Simulation summary

Ni9Ga2Ge (P-3m1, No. 164) by HISS (remark: doubtful) → energy of mixing ΔE_mix (reference states: Ni3Ge and Ni3Ga, both in space group Pm-3m) -39.69 meV atom⁻¹